reaction Ru(dmbd)(CO)3* → Ru(dmbd)(CO)2* + CO* on Ru(0001) precovered with 1.3 dmbd per nm², 1.59 nm² cell, dmbd: 2,3-dimethylbutadiene; harmonic transition-state theory on r2SCAN+rVV10//rev-vdW-DF2 (remark: the same calculation in rev-vdW-DF2 missed its lab check on clean surfaces' barriers; a ligand is bound by another atom than usual; may be too fast, as any rise to the separated fragments isn't counted); log10 of the forward rate constant in s⁻¹ (200 °C): 11.7; log10 of the forward rate constant in s⁻¹ (300 °C): 12.1; log10 of the forward rate constant in s⁻¹ (400 °C): 12.3
BHN(CH3)2* → BN(CH3)2* + H* on Mo(111); harmonic transition-state theory on r2SCAN+rVV10//rev-vdW-DF2 (remark: the same calculation in rev-vdW-DF2 missed its lab check on barriers); log10 of the forward rate constant in s⁻¹ (200 °C): 11.5; log10 of the forward rate constant in s⁻¹ (300 °C): 11.8; log10 of the forward rate constant in s⁻¹ (400 °C): 12.0; log10 of the backward rate constant in s⁻¹ (300 °C, per site at unit coverages): 9.7